{"formula": "SrCaWO5", "sg": "P1", "xc": "DFT-HSE06", "calculated energy gap [eV]": 5.23}